Calculated properties

transition-state theory with Eckart tunneling on ωB97M-V//ωB97X-D3(BJ) predicts that the gas-phase protolysis RuCp2 + HCOOH → Ru(HCOO)Cp + CpH (remark: this method missed its lab check on rates) has a log10 rate constant (cm3 molecule-1 s-1, 100 °C, high-P limit) of -40.6, a log10 rate constant (cm3 molecule-1 s-1, 200 °C, high-P limit) of -34.8, a log10 rate constant (cm3 molecule-1 s-1, 300 °C, high-P limit) of -31.1 and a log10 rate constant (cm3 molecule-1 s-1, 400 °C, high-P limit) of -28.4.

transition-state theory with Eckart tunneling on PW6B95-D3(BJ)//ωB97X-D3(BJ) predicts that the ligand redistribution SnCl4(g) + Al(C2H5)3(g) → Sn(C2H5)Cl3(g) + Al(C2H5)2Cl(g) (remark: not checked against measurements; overstated, as the saddle lies below the reactants) has a log10 rate constant (cm3 molecule-1 s-1, 100 °C, high-P limit) of -13.6, a log10 rate constant (cm3 molecule-1 s-1, 200 °C, high-P limit) of -14.0, a log10 rate constant (cm3 molecule-1 s-1, 300 °C, high-P limit) of -14.2 and a log10 rate constant (cm3 molecule-1 s-1, 400 °C, high-P limit) of -14.4.

transition-state theory with Eckart tunneling on r²SCAN-D4//ωB97X-D3(BJ) gives the gas-phase ligand exchange MoCp(CO)2(NO) + AlCl3 → MoCl(CO)2(NO) + AlCpCl2 (remark: not checked against measurements; in ωB97M-V at 300 °C it's limited by the products' separation, so only an upper bound) a log10 rate constant (cm3 molecule-1 s-1, 100 °C, high-P limit) of -28.0, a log10 rate constant (cm3 molecule-1 s-1, 200 °C, high-P limit) of -23.7, a log10 rate constant (cm3 molecule-1 s-1, 300 °C, high-P limit) of -21.0 and a log10 rate constant (cm3 molecule-1 s-1, 400 °C, high-P limit) of -19.1.

transition-state theory with Eckart tunneling on ωB97M-V//ωB97X-D3(BJ) predicts that the protolytic cleavage of a ligand from MoCl4 by CH3CH(CH3)OH yielding Mo(CH3CH(CH3)O)Cl3 and HCl in the gas phase (remark: this method missed its lab check on rates; overstated, as the saddle lies below the reactants) has a log10 rate constant (cm3 molecule-1 s-1, 100 °C, high-P limit) of -13.4, a log10 rate constant (cm3 molecule-1 s-1, 200 °C, high-P limit) of -13.7, a log10 rate constant (cm3 molecule-1 s-1, 300 °C, high-P limit) of -13.8 and a log10 rate constant (cm3 molecule-1 s-1, 400 °C, high-P limit) of -13.9.